| Crystal | Symmetry | Theory | Elastic constant C44 [GPa] | Poisson's ratio (Hill average) | Longitudinal speed of sound in a polycrystal [km/s] | Transverse speed of sound in a polycrystal [km/s] | Elastic Debye temperature [K] |
|---|---|---|---|---|---|---|---|
| Sc2BiO2 | I4/mmm | MACE-MPA-0 (machine-learned potential) | 8.24 | 0.335 | 4.145 | 2.065 | 266.7 |
| LiZn2GaSe4 | I-42m | r2SCAN | 35.32 | 0.294 | 4.260 | 2.300 | 269.2 |
| CaIrGaAl | R3m | MACE-MPA-0 (machine-learned potential) | 25.10 | 0.280 | 4.163 | 2.303 | 276.8 |
| CaAlSi | I41md | SevenNet-0 (machine-learned potential) | 16.49 | 0.339 | 5.689 | 2.806 | 333.8 |